Calculated properties

crystal & space group & case & theory & remark & mean density of states in a window of roughly ±0.2 eV centred on EF [states/eV per atom] \\
\hline
Al6Au3Sr2(10-10) surface & P-62m & 13.7 Å thick film & r2SCAN+SOC & doubtful & 0.441 \\